Q: What does r²SCAN give for EuTiSbO₆ (P312)?
A: The Eu magnetic moment is 5.97 μB.

Q: What does r2SCAN+U give for CsCeCrO₄ (Imma)?
A: The Ce magnetic moment is 0.11 μB and the Cr magnetic moment is 2.50 μB.